Simulation summary

Task: estimate the r2SCAN+D3(BJ) result for WHfS4 in P-6m2 (remark: without LO-TO splitting).
Answer: ω_max(Γ) 417 1/cm

Task: estimate the DFT (PBEsol) result for tetragonal Ga₄PAs₂Sb in I4̄2m (remark: without LO-TO splitting).
Answer: ω_max(Γ) 348 1/cm

Task: estimate the DFT (PBEsol) result for tetragonal SrAg₂S₂ in I4₁/amd (+2% uniaxial strain parallel to [110]) (remark: without LO-TO splitting).
Answer: ω_max(Γ) 350 1/cm

Task: estimate the LDA+SOC result for cubic Fr₂NaAlF₆ in Fm3̄m (remark: without LO-TO splitting).
Answer: ω_max(Γ) 535 1/cm

Q: What does DFT (PBEsol) give for tetragonal gallium niobate in I4̄m2 (remark: without LO-TO splitting)?
A: The ω_max(Γ) is 668 1/cm.

Task: estimate the DFT (PBEsol) result for L21 FeCo₂Ga (remark: without LO-TO splitting).
Answer: ω_max(Γ) 265 1/cm

Task: estimate the HSE06 hybrid DFT result for monoclinic Al₂InGa₂As₅ in Cm (biaxially strained by -2.4% in the (010) plane) (remark: without LO-TO splitting).
Answer: ω_max(Γ) 380 1/cm

Task: estimate the PET-MAD-S 1.6 (machine-learned potential) result for rhombohedral RaPdI₆ in R3̄m (remark: without LO-TO splitting).
Answer: ω_max(Γ) 179 1/cm

Task: estimate the PET-OMat-S (machine-learned potential) result for HfTiPt2W2 in Imm2 (on the lattice of HfTiNi2W2) (remark: without LO-TO splitting).
Answer: ω_max(Γ) 327 1/cm

Q: What does SevenNet-0 (machine-learned potential) give for trigonal Co₂Zn₂Ge in P3̄m1 (remark: without LO-TO splitting)?
A: The ω_max(Γ) is 246 1/cm.

Task: estimate the r2SCAN meta-GGA result for rhombohedral BeHg₄S₄Te in R3m (remark: without LO-TO splitting).
Answer: ω_max(Γ) 613 1/cm

Task: estimate the DFT (PBEsol) result for tetragonal WPtAu in P4/nmm (remark: without LO-TO splitting).
Answer: ω_max(Γ) 218 1/cm